Simulation summary

[r2SCAN] L12 AlNi3: net magnetization = 0.23 μ_B/atom [lab value: saturation moment per atom = 0.0563 μB (magnetization measurement)]
[r2SCAN] Al3Fe4Mn (I4/mmm) (remark: the magnetic order is undecided): net magnetization = 1.46 μ_B/atom
[r2SCAN+rVV10] AlCrFO4 (Cmc21): net magnetization = 0.00 μ_B/atom
[r2SCAN+rVV10] BaSSe2Zr (Pnma): net magnetization = 0.00 μ_B/atom
[r2SCAN+U] BaF6MgV (C2): net magnetization = 0.00 μ_B/atom
[r2SCAN] Al2Cr4Mn (I4/mmm): net magnetization = 0.00 μ_B/atom
[r2SCAN] CoPb (P6/mmm): net magnetization = 0.04 μ_B/atom
[r2SCAN+rVV10] OsSb2O7 (Pnma): net magnetization = 0.00 μ_B/atom
[r2SCAN+rVV10] C2LaSc (C2/m): net magnetization = 0.00 μ_B/atom
[r2SCAN] Bi2Tc2O7 (Ima2): net magnetization = 0.00 μ_B/atom
[r2SCAN+rVV10] HfNiS3 (P3m1): net magnetization = 0.00 μ_B/atom
[r2SCAN] ordered Sn0.75Ge0.25 (P-4m2): net magnetization = 0.00 μ_B/atom